Calculated properties

ErMn6Sn6 (space group P6/mmm), (10-11) surface
functional: r2SCAN
surface energy: 0.9 J/m2

ZnFe(CO$_3$)$_2$ (space group R$\bar{3}$, rhombohedral), start: HSE06
functional: G0W0 from HSE06
band gap by G0W0 from HSE06: 5.25 eV
least direct gap within one spin by G0W0 from HSE06: 5.29 eV
splitting of the conduction edge between the spins by G0W0 from HSE06: 0.00 eV
splitting of the valence edge between the spins by G0W0 from HSE06: 0.00 eV